DFT results

[PET-OMat-S (machine-learned potential)] Rh2Ni4AlGe5 (I4/mmm): elastic tensor component C44 = 18.44 GPa, Poisson's ratio from the Hill-averaged bulk and shear moduli = 0.432, v_L (polycrystal) = 4.506 km/s, polycrystalline transverse sound velocity = 1.558 km/s, Debye temperature from elastic constants = 222.6 K
[DFT (PBEsol)] tetragonal Hg4S2SeTe (I-4, #82): elastic tensor component C44 = 21.98 GPa, Poisson's ratio from the Hill-averaged bulk and shear moduli = 0.374, v_L (polycrystal) = 3.023 km/s, polycrystalline transverse sound velocity = 1.358 km/s, Debye temperature from elastic constants = 149.6 K
[PET-OMAD-S (machine-learned potential)] tetragonal GaPO4 (I-4, #82): elastic tensor component C44 = 27.82 GPa, Poisson's ratio from the Hill-averaged bulk and shear moduli = 0.157, v_L (polycrystal) = 4.213 km/s, polycrystalline transverse sound velocity = 2.688 km/s, Debye temperature from elastic constants = 355.8 K
[DFT (PBEsol)] hexagonal LaTiSi3 (P6_3/mmc, #194): elastic tensor component C44 = 75.89 GPa, Poisson's ratio from the Hill-averaged bulk and shear moduli = 0.209, v_L (polycrystal) = 6.666 km/s, polycrystalline transverse sound velocity = 4.045 km/s, Debye temperature from elastic constants = 501.7 K